Simulation summary

r²SCAN+U gives Ba5LaNi2O10 (barium lanthanum nickel oxide) (space group Fmm2, No. 42) (remark: the magnetic order is undecided) a maximum local magnetic moment of 1.85 μ_B, a saturation magnetization of 0.00 T, an abs(P(EF)) of 0.0 % and an energetic preference for ferromagnetism over the lowest-lying alternative ordering of -3 meV per magnetic atom.
HSE06+D3 predicts that Zn3MnO4 (zinc manganese oxide) (space group P3m1, No. 156) has a total magnetic moment per atom of 0.0 μB per atom.
an independent-particle absorption spectrum (r²SCAN+D4, shifted to HSE06's gap) gives P4S5 (space group P21/m) (gap: HSE06, wavelength: 589, thickness: 500) an Abbe coefficient of 12.3.
r2SCAN gives WSiB (space group Pnma, No. 62) an average volume per atom of 12 Å³ per atom.
r2SCAN gives KFeAs (potassium iron arsenide) (space group P4/nmm, No. 129) a total magnetic moment per atom of 0.0 μB per atom.
r2SCAN predicts that Nb2Os intermetallic (space group I4/mmm, No. 139) has a shear modulus G of 88.4 GPa and a Young's modulus of 237 GPa.
r2SCAN gives Ba2TiVO6 (barium titanium vanadium oxide) (space group I4mm, No. 107) an average volume per atom of 13 Å³ per atom.
anisotropic Eliashberg theory in PBEsol gives Pb3TaS2 (lead tantalum sulfide) (space group P-6m2, No. 187) a Tc obtained by solving the anisotropic Eliashberg equations of 6.6 K.
r²SCAN+U predicts that BaCrSi2O6 (space group I4/mmm) has a density of 3.99 g/cc.
r2SCAN gives AgCo3CrSe5 (silver cobalt chromium selenide) (space group Pm, No. 6) a total magnetic moment per atom of 0.0 μB per atom.
r²SCAN+rVV10 gives K2Nb2O5S (space group P4mm, No. 99) a total magnetic moment per atom of 0.0 μB per atom.
r²SCAN+U gives MnCr2O6 (space group P-1) a N(EF) of 0.191 per eV per atom.
r²SCAN+rVV10 predicts that HgZnTe2 (mercury zinc telluride) (space group I-42d, No. 122) has a shear modulus G of 19 GPa and a Young's modulus of 50 GPa.
r²SCAN+U predicts that MnCrVO6 (space group P-1) (element: Li) has an average Li insertion potential of 3.76 V and a Li intercalation capacity of 52 mAh/g.
r2SCAN predicts that CaCO2(SO4) (space group C2/c) has a ΔHf of -2.0 eV/atom.
r2SCAN gives NaBe2N2 (sodium beryllium nitride) (space group I4/mcm, No. 140) a density of 2.19 g/cc, an energy relative to the most stable decomposition products of 297 meV/atom, an atomization energy per atom of 4.22 eV/atom and a N(EF) of 0.25 per eV per atom.